DFT results

Ni2MnPtO8 [P2/m, No. 10], at T = 300 K | r2SCAN+U | 50% thermal conductivity accumulation frequency: 91 cm-1 | 90% thermal conductivity accumulation frequency: 222 cm-1